Computed values

tetragonal CaZn2In2 (space group I4/mmm) by DFT (r2SCAN) → ε_2 at 0.5 eV excluding the intraband (Drude) term 19, ε_2 at 0.75 eV excluding the intraband (Drude) term 19, ε_2 at 1 eV excluding the intraband (Drude) term 12, ε_2 at 1.25 eV excluding the intraband (Drude) term 12, ε_2 at 1.5 eV excluding the intraband (Drude) term 16, ε_2 at 2 eV excluding the intraband (Drude) term 26
monoclinic Mg3Cu4Ga2 (space group C2/m) by DFT (r2SCAN) → ε_2 at 3 eV excluding the intraband (Drude) term 11, ε_2 at 5 eV excluding the intraband (Drude) term 4.6
monoclinic HgOsO4 (space group C2/c) by r²SCAN+rVV10 → ε_2 at 3 eV excluding the intraband (Drude) term 1.2, ε_2 at 5 eV excluding the intraband (Drude) term 2.7
trigonal Sc3RuZn8 (space group P3m1) by DFT (r2SCAN) → ε_2 at 3 eV excluding the intraband (Drude) term 16, ε_2 at 5 eV excluding the intraband (Drude) term 9.1
Heusler Pd2ZrIn by DFT (r2SCAN) → ε_2 at 3 eV excluding the intraband (Drude) term 11, ε_2 at 5 eV excluding the intraband (Drude) term 11
tetragonal LaCu9Si4 (space group I4/mcm) by DFT (r2SCAN) → ε_2 at 0.5 eV excluding the intraband (Drude) term 50, ε_2 at 0.75 eV excluding the intraband (Drude) term 48, ε_2 at 1 eV excluding the intraband (Drude) term 36, ε_2 at 1.25 eV excluding the intraband (Drude) term 30, ε_2 at 1.5 eV excluding the intraband (Drude) term 28, ε_2 at 2 eV excluding the intraband (Drude) term 29
orthorhombic Y4Pt3Sn (space group Pmm2) by DFT (r2SCAN) → ε_2 at 3 eV excluding the intraband (Drude) term 11, ε_2 at 5 eV excluding the intraband (Drude) term 8.0
MnAuAl2 (space group P4/mmm) by DFT (r2SCAN) → ε_2 at 0.5 eV excluding the intraband (Drude) term 17, ε_2 at 0.75 eV excluding the intraband (Drude) term 15, ε_2 at 1 eV excluding the intraband (Drude) term 19, ε_2 at 1.25 eV excluding the intraband (Drude) term 23, ε_2 at 1.5 eV excluding the intraband (Drude) term 23, ε_2 at 2 eV excluding the intraband (Drude) term 17
rhombohedral CuZnAl2 (space group R-3m) by DFT (r2SCAN) → ε_2 at 0.5 eV excluding the intraband (Drude) term 170, ε_2 at 0.75 eV excluding the intraband (Drude) term 80, ε_2 at 1 eV excluding the intraband (Drude) term 52, ε_2 at 1.25 eV excluding the intraband (Drude) term 34, ε_2 at 1.5 eV excluding the intraband (Drude) term 29, ε_2 at 2 eV excluding the intraband (Drude) term 24
tetragonal Zr2Pd3 (space group I4/mmm) by DFT (r2SCAN) → ε_2 at 0.5 eV excluding the intraband (Drude) term 45, ε_2 at 0.75 eV excluding the intraband (Drude) term 44, ε_2 at 1 eV excluding the intraband (Drude) term 30, ε_2 at 1.25 eV excluding the intraband (Drude) term 20, ε_2 at 1.5 eV excluding the intraband (Drude) term 12, ε_2 at 2 eV excluding the intraband (Drude) term 9.1
tetragonal Zn2Ga2Sn (space group I4/mmm) by DFT (r2SCAN) → ε_2 at 0.5 eV excluding the intraband (Drude) term 98, ε_2 at 0.75 eV excluding the intraband (Drude) term 81, ε_2 at 1 eV excluding the intraband (Drude) term 80, ε_2 at 1.25 eV excluding the intraband (Drude) term 67, ε_2 at 1.5 eV excluding the intraband (Drude) term 60, ε_2 at 2 eV excluding the intraband (Drude) term 30
Sc3PtIn3Sn2 (space group P-62m) by DFT (r2SCAN) → ε_2 at 3 eV excluding the intraband (Drude) term 24, ε_2 at 5 eV excluding the intraband (Drude) term 8.7
trigonal Zr2Pd4ZnAl (space group P-3m1) by DFT (r2SCAN) → ε_2 at 0.5 eV excluding the intraband (Drude) term 67, ε_2 at 0.75 eV excluding the intraband (Drude) term 40, ε_2 at 1 eV excluding the intraband (Drude) term 25, ε_2 at 1.25 eV excluding the intraband (Drude) term 17, ε_2 at 1.5 eV excluding the intraband (Drude) term 13, ε_2 at 2 eV excluding the intraband (Drude) term 8.9
hexagonal Ta4C2SbAs (space group P-6m2) by DFT (r2SCAN) → ε_2 at 3 eV excluding the intraband (Drude) term 14, ε_2 at 5 eV excluding the intraband (Drude) term 12
tetragonal ScRh4PdGa2 (space group P4/mmm) by DFT (r2SCAN) → ε_2 at 3 eV excluding the intraband (Drude) term 16, ε_2 at 5 eV excluding the intraband (Drude) term 9.3
tetragonal FeCo2 (space group I4/mmm) by DFT (r2SCAN) → ε_2 at 3 eV excluding the intraband (Drude) term 15, ε_2 at 5 eV excluding the intraband (Drude) term 4.9
cubic Sr3Pd4Ga4 (space group I-43m) by DFT (r2SCAN) → ε_2 at 0.5 eV excluding the intraband (Drude) term 81, ε_2 at 0.75 eV excluding the intraband (Drude) term 85, ε_2 at 1 eV excluding the intraband (Drude) term 46, ε_2 at 1.25 eV excluding the intraband (Drude) term 26, ε_2 at 1.5 eV excluding the intraband (Drude) term 21, ε_2 at 2 eV excluding the intraband (Drude) term 7.1
monoclinic Sc6AuP2Se3 (space group C2/m) by DFT (r2SCAN) → ε_2 at 0.5 eV excluding the intraband (Drude) term 54, ε_2 at 0.75 eV excluding the intraband (Drude) term 31, ε_2 at 1 eV excluding the intraband (Drude) term 24, ε_2 at 1.25 eV excluding the intraband (Drude) term 14, ε_2 at 1.5 eV excluding the intraband (Drude) term 8.7, ε_2 at 2 eV excluding the intraband (Drude) term 6.5
rhombohedral YRh3Si7 (space group R-3c) by DFT (r2SCAN) → ε_2 at 0.5 eV excluding the intraband (Drude) term 8.9, ε_2 at 0.75 eV excluding the intraband (Drude) term 9.0, ε_2 at 1 eV excluding the intraband (Drude) term 15, ε_2 at 1.25 eV excluding the intraband (Drude) term 21, ε_2 at 1.5 eV excluding the intraband (Drude) term 22, ε_2 at 2 eV excluding the intraband (Drude) term 18
La3RhAg2 (space group Cmmm) by DFT (r2SCAN) → ε_2 at 3 eV excluding the intraband (Drude) term 11, ε_2 at 5 eV excluding the intraband (Drude) term 6.4
monoclinic La2PtSi2 (space group C2/m) by DFT (r2SCAN) → ε_2 at 3 eV excluding the intraband (Drude) term 11, ε_2 at 5 eV excluding the intraband (Drude) term 9.2
TiPt9Ga2 (space group P4/mmm) by DFT (r2SCAN) → ε_2 at 3 eV excluding the intraband (Drude) term 22, ε_2 at 5 eV excluding the intraband (Drude) term 6.6
trigonal Sr3Mg2In (space group P-3m1) by DFT (r2SCAN) → ε_2 at 3 eV excluding the intraband (Drude) term 5.2, ε_2 at 5 eV excluding the intraband (Drude) term 1.7
cubic Y4AgAl12 (space group Im-3m) by DFT (r2SCAN) → ε_2 at 0.5 eV excluding the intraband (Drude) term 101, ε_2 at 0.75 eV excluding the intraband (Drude) term 45, ε_2 at 1 eV excluding the intraband (Drude) term 40, ε_2 at 1.25 eV excluding the intraband (Drude) term 32, ε_2 at 1.5 eV excluding the intraband (Drude) term 36, ε_2 at 2 eV excluding the intraband (Drude) term 27